DFT results

Crystal, Symmetry, Functional, Remark, Energy of formation [eV/atom]
VMoPt12Pd2, I4/mmm, rev-vdW-DF2, doubtful: it includes the strain energy of another functional's geometry, -0.24
ZrS2I2, C2/m, LDA, doubtful: it includes the strain energy of another functional's geometry, -1.27